| crystal | case | method | remark | result |
|---|---|---|---|---|
| Si(100)-(2×1), with one H on each dimer atom | band of the umbrella of CH3 bonded to N (one mode per cell) at the reacting site after the step Si-H* + Hf(NEtMe)4 → Si-NEtMe* + HfH(NEtMe)3, 1.2 nm² cell | r2SCAN+rVV10 | not checked against measurements; this method's intensities are noisy on Si and Ge, and weak ones by twofold or more; the product may have lower forms | infrared intensity (per cell, field normal to the surface) 0.3 km/mol |
| octafluorocyclobutane adsorbed on Si0.5Ge0.5(100)-(2×1), with one Cl on each dimer atom | coverage 0.82 per nm², intact | r2SCAN+rVV10 | not checked against measurements; one random arrangement of the alloy | adsorption energy (negative if bound) -0.26 eV |